a 3-atom Ir cluster on α-cristobalite SiO2(101) with 4.9 single silanols per nm² (lowest form found, unreacted with the surface) was studied in GGA-PBEsol (remark: the same calculation in r2SCAN+rVV10 missed its lab check; rests on an intact structure that is metastable against reacting with the surface), where its E_form per atom (vs. bulk metal) equals 4.28 eV and its binding energy per atom relative to free atoms (positive = bound) equals 4.09 eV.
Rh_2/Si(100)-p(2×2), clean, asymmetric dimers (lowest form found, including any reaction with the surface) was studied in GGA-PBEsol (remark: the same calculation in r2SCAN+rVV10 missed its lab check; it reacts with the surface, and a lower structure may well be missing), where its E_form per atom (vs. bulk metal) equals 0.20 eV and its binding energy per atom relative to free atoms (positive = bound) equals 6.48 eV.
Within r2SCAN+rVV10, W3 on S-deficient monolayer MoS2 (freestanding, one S vacancy per 16 top S sites) (lowest form found, unreacted with the surface) (remark: this method missed its lab check; rests on an intact structure that is metastable against reacting with the surface; the flat form isn't level) is found to have an E_form per atom (vs. bulk metal) of 3.30 eV and a binding energy per atom relative to free atoms (positive = bound) of 5.05 eV.
the Ru cluster of 5 atoms on the hydroxylated α-Al2O3(0001) surface, with 15.3 bridging OH per nm² (lowest form found, unreacted with the surface) was studied in GGA-PBEsol (remark: the same calculation in r2SCAN+rVV10 missed its lab check), where its E_form per atom (vs. bulk metal) equals 3.36 eV, its binding energy per atom relative to free atoms (positive = bound) equals 4.41 eV and its ΔE of fission into supported clusters of size 3 and 2 equals 5.67 eV.
Within r2SCAN+rVV10, Rh_5 cluster on the clean m-HfO2(-111) surface (lowest form found, unreacted with the surface) (remark: this method missed its lab check) is found to have an E_form per atom (vs. bulk metal) of 1.90 eV, a binding energy per atom relative to free atoms (positive = bound) of 3.88 eV and a ΔE of fission into supported clusters of size 3 and 2 of 2.16 eV.
tantalum cluster (n = 3) on a monolayer WSe2 support (lowest form found, unreacted with the surface) was studied in rev-vdW-DF2 (remark: the same calculation in r2SCAN+rVV10 missed its lab check), where its E_form per atom (vs. bulk metal) equals 3.83 eV and its binding energy per atom relative to free atoms (positive = bound) equals 4.42 eV.
Ir_6 cluster on TiN(111) with O at 100% of the next-layer N sites (lowest form found, unreacted with the surface) was studied in GGA-PBEsol (remark: the same calculation in r2SCAN+rVV10 missed its lab check; an idealized termination), where its E_form per atom (vs. bulk metal) equals 3.00 eV and its binding energy per atom relative to free atoms (positive = bound) equals 5.37 eV.
Within GGA-PBEsol, Co cluster with 4 atoms on Ti(0001) (lowest form found, unreacted with the surface) (remark: the same calculation in r2SCAN+rVV10 missed its lab check; the program warned about an electronic state; the slab's magnetism may be an artefact; its magnetic state differs between methods) is found to have an E_form per atom (vs. bulk metal) of -0.01 eV, a binding energy per atom relative to free atoms (positive = bound) of 5.82 eV and a ΔE of fission into supported clusters of size 2 and 2 of 0.28 eV.
Within r2SCAN+rVV10, Pd cluster with 2 atoms on Cu(100) (lowest form found, unreacted with the surface) (remark: this method missed its lab check; this method wrongly makes the bulk metal magnetic) is found to have an E_form per atom (vs. bulk metal) of 0.33 eV.
Within r2SCAN+rVV10, Al_2 cluster on the clean InP(110) surface (lowest form found, unreacted with the surface) (remark: this method missed its lab check; the flat form isn't level) is found to have an E_form per atom (vs. bulk metal) of 1.04 eV and a binding energy per atom relative to free atoms (positive = bound) of 2.70 eV.
a 3-atom W cluster on bare α-MoO3(010) (lowest form found, unreacted with the surface) was studied in r2SCAN+rVV10 (remark: this method missed its lab check; may include a change of the surface itself; an atom lies within the surface; rests on an intact structure that is metastable against reacting with the surface), where its E_form per atom (vs. bulk metal) equals 1.56 eV and its binding energy per atom relative to free atoms (positive = bound) equals 6.80 eV.
Within r2SCAN+rVV10, a 3-atom Ru cluster on Si0.5Ge0.5(100)-(2×1), with one H on each dimer atom (lowest form found, including any reaction with the surface) (remark: this method missed its lab check; may include a change of the surface itself; an atom lies within the surface; it reacts with the surface, and a lower structure may well be missing) is found to have an E_form per atom (vs. bulk metal) of 1.57 eV and a binding energy per atom relative to free atoms (positive = bound) of 5.10 eV.